Simulation summary

According to HSE, polar orthorhombic (Pca21) HfO₂ with Lu on 12.5% of the cation sites and Nb on 12.5% of the cation sites (stress-free, one quasi-random Hf24Lu4Nb4O64 cell) (remark: not checked against measurements) has a VRH bulk modulus of 190 GPa and a GH of 107 GPa. According to GGA-PBEsol, Ge-doped, O-deficient polar orthorhombic Pca2_1 Hf₀.₅Zr₀.₅O₂ with Ge on 3.12% of cation sites and uncompensated vacancies on 1.56% of O sites (stress-free, one quasi-random Zr16Hf15GeO63 cell) (remark: not checked against measurements) has a VRH bulk modulus of 199 GPa and a GH of 101 GPa. According to GGA-PBEsol, polar Pca2₁ ZrO₂ containing La on 6.25% of cation sites together with compensating O-site vacancies on 1.56% of O sites (stress-free, one quasi-random Zr30La2O63 cell) (remark: not checked against measurements) has a VRH bulk modulus of 193 GPa and a GH of 92 GPa. At the HSE level, polar Pca2₁ ZrO₂ containing Zn on 9.38% of cation sites together with compensating O-site vacancies on 4.69% of O sites (stress-free, one quasi-random Zr29Zn3O61 cell) (remark: not checked against measurements) shows a VRH bulk modulus of 195 GPa and a GH of 85 GPa.